At the MACE-MPA-0 (machine-learned potential) level, ZrPdSn (F-43m) (+0.75% biaxial strain in the (111) plane) shows a minimum optical phonon frequency ω_min at the Γ point (imaginary modes negative) of 161.7 cm⁻¹.
At the CHGNet 0.3.0 (machine-learned potential) level, Ga2S3 (R-3c) (+2.4% biaxial strain in the (0001) plane) shows a minimum optical phonon frequency ω_min at the Γ point (imaginary modes negative) of 17.90 cm⁻¹.
At the PET-MAD-S 1.6 (machine-learned potential) level, Sc2InN3 (P-3m1) (+2.4% biaxial strain in the (0001) plane, other dimensions held) shows a minimum optical phonon frequency ω_min at the Γ point (imaginary modes negative) of 122.5 cm⁻¹.
According to DFT (PBE), CsLaHf2O6 (No. 123) has a minimum optical phonon frequency ω_min at the Γ point (imaginary modes negative) of -72.57 cm⁻¹.
At the rev-vdW-DF2 level, MgIn2H8 (P-3m1) shows a minimum optical phonon frequency ω_min at the Γ point (imaginary modes negative) of -48.09 cm⁻¹.
According to PET-OMAD-S (machine-learned potential), ordered Hf0.625Zr0.375N (No. 8) has a minimum optical phonon frequency ω_min at the Γ point (imaginary modes negative) of 86.95 cm⁻¹.
According to r2SCAN meta-GGA, CaGa2 (No. 194) (+2% biaxial strain in the (0001) plane, other dimensions held) has a minimum optical phonon frequency ω_min at the Γ point (imaginary modes negative) of 106.3 cm⁻¹.
At the DFT (PBEsol) level, NaCl-type SnP (-3% uniaxial strain along [001]) shows a minimum optical phonon frequency ω_min at the Γ point (imaginary modes negative) of 101.5 cm⁻¹.
According to DFT (PBE), InAl2P2As (No. 156) has a minimum optical phonon frequency ω_min at the Γ point (imaginary modes negative) of 56.50 cm⁻¹.
According to MACE-MPA-0 (machine-learned potential), RuAl2 (No. 139) (at 4 GPa) has a minimum optical phonon frequency ω_min at the Γ point (imaginary modes negative) of 241.7 cm⁻¹.
According to DFT (PBE), L12 Fe3Ga (-0.8% uniaxial strain along [001]) has a minimum optical phonon frequency ω_min at the Γ point (imaginary modes negative) of 183.9 cm⁻¹.
According to PET-MAD-S 1.6+D3(BJ) (machine-learned potential), NaLuO2 (No. 166) has a minimum optical phonon frequency ω_min at the Γ point (imaginary modes negative) of 147.9 cm⁻¹.
According to DFT (PBEsol), a nanosheet of NiFePBr (-1.6% uniaxial strain in its plane, at right angles to a shortest lattice vector) has a minimum optical phonon frequency ω_min at the Γ point (imaginary modes negative) of 81.70 cm⁻¹.
At the PET-OMAD-S (machine-learned potential) level, ordered PbSe0.5Te0.5 (No. 123) (-0.75% uniaxial strain along [110]) shows a minimum optical phonon frequency ω_min at the Γ point (imaginary modes negative) of -34.85 cm⁻¹.
According to DFT (PBE), ZrSi2 (No. 139) has a minimum optical phonon frequency ω_min at the Γ point (imaginary modes negative) of 165.3 cm⁻¹.
According to PET-OMAD-S (machine-learned potential), Nb6CN5 (No. 12) has a minimum optical phonon frequency ω_min at the Γ point (imaginary modes negative) of 100.9 cm⁻¹.